At the DFT-LDA level, nickel on the manganese site (Ni_{Mn}) in MnMg3O4 (Cmmm) (site fraction 1/8) shows a net spin magnetization integrated over the cell of 3 μB and a maximum atom-resolved spin moment of 4.707 μB.
According to r²SCAN, a (001)-oriented α-PbCl2-type manganous fluoride surface (13.7 Å thick layer) (remark: not the ground state; doubtful: the cells may differ in a second way, such as a distortion that only some of them made, so their differences needn't come from the stated change) has a specific surface energy of 0.47 J m-2.
According to vdW-DF, manganese on the rhodium site (Mn_{Rh}) in Rh2CrSe4 (P-1) (site fraction 1/8) has a N(E) within ~0.4 eV of EF of 0.441 states/eV per atom, a degree of spin polarisation around EF of 2.43 %, a net spin magnetization integrated over the cell of 4.473 μB and a maximum atom-resolved spin moment of 4.091 μB.
At the GGA-PBEsol level, a thin (110)-oriented layer of Ni2PdFe2Mn (around 7 angstroms thick, outermost manganese swapped out for cobalt) shows a vacuum work function of 4.70 eV.
According to PET-OMat-S (machine-learned potential), arsenic on the phosphorus site (As_{P}) in Cd3PI3 (Pm) (site fraction 1/4) has an energy of substitution of -0.03 eV.
According to r²SCAN, bismuth on the lead site (Bi_{Pb}) in PbLa3C (R-3m) (site fraction 1/7) has a N(E) within ~0.4 eV of EF of 0.556 states/eV per atom.
According to GGA-PBEsol, a (110)-oriented cubic caesium silver iron chloride surface (14.3 Å thick layer) (remark: not the ground state) has a maximum atom-resolved spin moment of 3.773 μB.
At the GGA-PBEsol level, a (100)-oriented SnAgBa surface (P4/nmm) (4.9 Å thick layer) (remark: doubtful) shows a N(E) within ~0.2 eV of EF of 0.582 states/eV per atom.
According to GGA-PBEsol, arsenic on the phosphorus site (As_{P}) (site 1 of 2) in V2SrP4O14 (P-1) (site fraction 1/8) has a unit-cell edge length a of 4.832 Å, a unit-cell parameter b of 7.185 Å, a length of lattice vector c of 7.786 Å, an avg. dopant–NN distance (4 neighbors) of 1.698 Å and a lattice volume change on a per-atom basis of 0.575 %.
At the HSE level, Pd4Pt2Y2B (I4/mmm) shows a N(E) within ~0.4 eV of EF of 0.293 states/eV per atom.
At the r²SCAN level, a neutral tin vacancy (V_{Sn}) in SnNiZr4 (P4/mcc) (24-atom simulation cell) shows a mean outward displacement of first-shell atoms from the defect site of -0.014 Å and a largest displacement magnitude among host-lattice atoms of 0.231 Å.
According to r²SCAN, chromium on the zinc site (Cr_{Zn}) in stannite CZGeS (site fraction 1/5) has a net spin magnetization integrated over the cell of 4 μB and a maximum atom-resolved spin moment of 3.447 μB.
At the r2SCAN+D4 level, an isolated sheet of Sb2S2Te (R-3m) (1L) shows a ΔEf of -0.13 eV/atom.
At the r2SCAN+SOC level, zirconium on the tantalum site (Zr_{Ta}) in CoTaSi (F-43m) (site fraction 1/8) shows a theoretical widest gap in the density of states around EF of 1.218 eV and a theoretical energy of the lowest unoccupied state relative to the highest occupied state of 0.000 eV.
At the r2SCAN+rVV10 level, copper on the tin site (Cu_{Sn}) (site 2 of 5) in ZnSn7O8 (Amm2) (site fraction 1/14) shows a theoretical widest gap in the density of states around EF of 0.559 eV and a theoretical energy of the lowest unoccupied state relative to the highest occupied state of 0.559 eV.
At the PBEsol+SOC level, the (10-10) surface of CrIr5 (P-62m) (4.1 Å film) shows a specific surface energy of 3.44 J m-2.
According to SCAN+rVV10, rhodium on the tantalum site (Rh_{Ta}) in wolframite-type gallium orthotantalate (P2/c) (site fraction 1/4) (remark: doubtful: it includes the strain energy of another functional's geometry) has an energy of substitution of 8.95 eV.
At the r²SCAN level, Sn2NbZrS8 (Pm) shows a N(E) within ~0.4 eV of EF of 0.210 states/eV per atom.
According to MGGAC, a neutral nitrogen vacancy (V_{N}) in TaZr3C2N2 (R-3m) (32-atom simulation cell) has a N(E) within ~0.4 eV of EF of 0.282 states/eV per atom.
At the DFT-LDA level, a (100)-oriented ordered Cd0.25Hg0.5Zn0.25S surface (I-42m) (8.6 Å thick layer) shows a conduction band minimum below the vacuum level of 5.26 eV.
At the HSE level, a (100)-oriented Li2RbF3 surface (I4/mmm) (3.8 Å thick layer) shows a conduction band minimum below the vacuum level of 0.87 eV.
According to r2SCAN+SOC, a (100)-oriented InCuMg4 surface (C2/c) (7.6 Å thick layer) has a vacuum work function of 3.54 eV.
According to HISS, the (110) surface of Zr3CAs (Cmcm) (10.0 Å film) has a vacuum work function of 3.42 eV.
According to r²SCAN, In3Y3SeS5 (Cm) (remark: doubtful: this method may have relaxed the cell to another structure than the given one) has an average electronic part of the relative permittivity of 7.169.